Compound & Symmetry & Functional & Result \\
\hline
VRhGa$_{2}$ intermetallic & Fm$\bar{3}$m, cubic & r2SCAN & Rh–Ga nearest-neighbor distance 2.63 Å; V–Ga nearest-neighbor distance 2.63 Å \\
Zr$_{2}$Ni$_{2}$Au intermetallic & P4/mbm, tetragonal & r2SCAN & Ni–Ni nearest-neighbor distance 2.46 Å; Zr–Ni nearest-neighbor distance 2.60 Å; Ni–Au nearest-neighbor distance 2.77 Å \\
C8H21NO3Se & P-1 & r2SCAN+rVV10 & H–O nearest-neighbor distance 1.01 Å; C–H nearest-neighbor distance 1.09 Å; C–N nearest-neighbor distance 1.51 Å; O–Se nearest-neighbor distance 1.65 Å \\
C$_{5}$H$_{5}$AgClN$_{5}$O$_{4}$ & P$\bar{1}$, triclinic & r2SCAN+rVV10 & N–H nearest-neighbor distance 1.01 Å; C–H nearest-neighbor distance 1.08 Å; C–N nearest-neighbor distance 1.32 Å; N–N nearest-neighbor distance 1.37 Å; O–Cl nearest-neighbor distance 1.44 Å; Ag–N nearest-neighbor distance 2.12 Å \\
Zr$_{6}$IrZn$_{5}$ intermetallic & Cmmm, orthorhombic & r2SCAN & Zr–Ir nearest-neighbor distance 2.85 Å; Zr–Zn nearest-neighbor distance 2.86 Å \\
Gd2AsIBr & P3m1 & r2SCAN+rVV10 & Gd–As nearest-neighbor distance 2.86 Å; Gd–Br nearest-neighbor distance 2.97 Å; Gd–I nearest-neighbor distance 3.14 Å \\
YPt$_{6}$Al intermetallic & P4/mmm, tetragonal & r2SCAN & Pt–Al nearest-neighbor distance 2.72 Å; Pt–Pt nearest-neighbor distance 2.72 Å; Y–Pt nearest-neighbor distance 2.84 Å \\
yttrium tantalum boride (Y$_{3}$TaB$_{7}$) & Cmcm, orthorhombic & r2SCAN & B–B nearest-neighbor distance 1.83 Å; Ta–B nearest-neighbor distance 2.36 Å; Y–B nearest-neighbor distance 2.67 Å \\